Formula; Symmetry; Functional; ΔE_mix vs. I-42d BaTiN2 and I-42d SrTiN2 [meV/atom]
BaSrTi2N4; I-4; r²SCAN-L; 13.20